Computed values

V2O5 in C2/m, Sn on V's site by the study of a defect (r²SCAN+rVV10, against HSE06's band edges) => defect's formation energy in mid-gap, under the growth that favours it 2.45 eV
Ga2Al4O9 in P-3c1, interstitial C by the study of a defect (r²SCAN, against HSE06's band edges) => defect's formation energy in mid-gap, under the growth that favours it 6.26 eV, interstitial's formation energy in mid-gap, from its element 6.26 eV
ilmenite-type ZnGeO3 in R-3, interstitial Ca by the study of a defect (r²SCAN, against HSE06's band edges, with one trapped carrier's self-interaction removed) => defect's formation energy in mid-gap, under the growth that favours it 2.86 eV, interstitial's formation energy in mid-gap, from its element -1.79 eV
Mg2ZnS3 in Cc, #9, Sb dopant on a S site (Sb_S) by the study of a defect (r²SCAN, against HSE06's band edges) => defect's formation energy in mid-gap, under the growth that favours it 1.97 eV
Hf(CN2)2 in Pbcn, #60, Rh dopant on a Hf site (Rh_Hf) by the study of a defect (r²SCAN, against HSE06's band edges) => defect's formation energy in mid-gap, under the growth that favours it 2.71 eV
ordered Hg0.75Zn0.25S in P-43m, #215, Br dopant on a S site (Br_S) by the study of a defect (r²SCAN+rVV10, against HSE06's band edges) => defect's formation energy in mid-gap, under the growth that favours it -0.16 eV
Zn3BeO4 in I-42m, #121, Au dopant on a Zn site (Au_Zn) by the study of a defect (r²SCAN, against HSE06's band edges) => defect's formation energy in mid-gap, under the growth that favours it 2.41 eV
In4Sn3O12 in P-1, #2, Se interstitial (Se_i) by the study of a defect (r²SCAN, against HSE06's band edges) => defect's formation energy in mid-gap, under the growth that favours it 1.41 eV, interstitial's formation energy in mid-gap, from its element 1.41 eV
La3GaO6 in Cmc2_1, #36, Ar interstitial (Ar_i) by the study of a defect (r²SCAN, against HSE06's band edges) => defect's formation energy in mid-gap, under the growth that favours it 4.01 eV, interstitial's formation energy in mid-gap, from its element 4.01 eV
ordered InAs0.75P0.25 in Pmm2, #25, Fe dopant on an In site (Fe_In) by the study of a defect (r²SCAN+rVV10, against HSE06's band edges) => defect's formation energy in mid-gap, under the growth that favours it 1.67 eV, defect's formation energy in mid-gap on its cheapest site, under the growth that favours it 1.67 eV
Cd2GeAs4 in Pnma, #62, H interstitial (H_i) by the study of a defect (r²SCAN, against HSE06's band edges) => defect's formation energy in mid-gap, under the growth that favours it 1.59 eV
CaMgTi2O6 in R3, #146, H interstitial (H_i) by the study of a defect (r²SCAN, against HSE06's band edges, with one trapped carrier's self-interaction removed) => defect's formation energy in mid-gap, under the growth that favours it 0.45 eV